DFT results

In₀.₅Ga₀.₅As(110) (clean surface), surface As atom (bonded to 2 Ga and In, and to O of the adsorbate; 0.5 Å below the adsorbate-free surface's top heavy atom) beside reacted H2O2 (split into OH (on As) and OH (on Ga)), coverage 0.69 per nm² by r2SCAN ΔSCF on r2SCAN+rVV10 geometries (remark: its lab check passed, but had no case like this; the alloy is an ordered stand-in; other products may be lower) => As 3d5/2 BE shift from the substrate signal 1.23 eV, initial-state term of ΔEB(As 3d5/2) relative to the substrate line 0.97 eV, relaxation contribution to the As 3d5/2 chemical shift with respect to the substrate peak 0.26 eV
InAs(110) (clean surface), surface As atom (bonded to 3 In, and to Ti of the adsorbate; 0.4 Å below the adsorbate-free surface's top heavy atom) beside the adsorbed product of the step TiCl4 → TiCl3* + Cl*, coverage 0.64 per nm² by HSE06 ΔSCF on r2SCAN+rVV10 geometries (remark: its lab check passed, but had no case like this; the product may have lower forms) => As 3d5/2 BE shift from the substrate signal 0.36 eV